| compound | symmetry | theory | remark | average DOS within approximately ±0.2 eV of the Fermi level [states/eV per atom] |
|---|---|---|---|---|
| PdSn4 | Ccce | vdW-DF-C09 | doubtful | 0.423 |